At the r2SCAN level, TaZnAl (Cmcm) shows a cell volume per atom of 14.9 Å³ per atom.
At the r2SCAN+rVV10 level, CuMgInTe₃ (I-42d) (temperature: 300) shows a lattice thermal conductivity along the most conductive direction at 300 K (BTE, r2SCAN) of 6.64 W m-1 K-1, an isotopically pure average lattice thermal conductivity at 300 K (r2SCAN, BTE) of 6.16 W m-1 K-1, a Γ_4ph/Γ_total of heat-carrying phonons (r2SCAN+vdW, 300 K) of 19.9 %, a phonon mean free path at 50% cumulative lattice thermal conductivity at 300 K (BTE, r2SCAN) of 147.3 nm, a lattice thermal conductivity along the a axis at 300 K from the Boltzmann transport equation with r2SCAN of 6.64 W m-1 K-1 and a phonon thermal conductivity along b at 300 K from r²SCAN Boltzmann transport calculations of 6.64 W m-1 K-1.
At the r2SCAN level, LiRuF₆ (R-3) shows a volumetric mass density of 3.74 g/cm3, an E_compound − E_competing phases of -103 meV per atom and an atomization energy per atom of 3.98 eV atom⁻¹.
At the phonons alone in r2SCAN, at 300 K level, SrNi3Ga2 (P6/mmm) shows an electron mean free path λ at 300 K (r2SCAN, with any SOC correction) of 13.8 nm and a resistivity due to electron-phonon scattering at 300 K of 12.81 μΩ-cm.
At the r2SCAN+rVV10 level, LiCuIn₂Se₄ (I-4) shows a shear modulus of 18 GPa and an E of 49 GPa.
At the r2SCAN level, Gd₅C₂Cl₉ (P2₁/c) shows a lowest optical phonon frequency of 22 cm⁻¹.
At the r2SCAN level, the (221) facet of CuBC₄N₄ (copper(I) tetracyanoborate) (P-43m) (remark: perhaps lowered by a distortion) shows a specific surface energy of 0.36 J/m^2.
According to r2SCAN+rVV10, Ra₂Mn₂Sb₂O (P6₃/mmc) has a bulk modulus B of 47 GPa.
At the r2SCAN+rVV10 level, BiAlTeO₆ (P312) shows a cell volume per atom of 12.3 Å³ per atom.
According to HSE06, Sr₂Zn₂As₃ (C2/m) has an enthalpy of formation of -0.90 eV atom⁻¹.
According to r2SCAN, Ca₂NiAlO₅ (Ima2) has a max. atomic moment of 1.01 μB, a magnetisation μ0M of 0.11 T, an absolute value of the spin polarization at EF of 100 % and a ferromagnetic stabilization energy relative to the lowest competing magnetic order of 14 meV per magnetic atom.
According to r2SCAN, NaAu₄Ga₂ (P2₁/c) has an enthalpy of formation of -0.30 eV atom⁻¹.